[DFT-LDA] intermetallic RhNiCu6 (space group P4/mmm, no. 123): N(E) within ~0.4 eV of EF = 0.787 states/eV per atom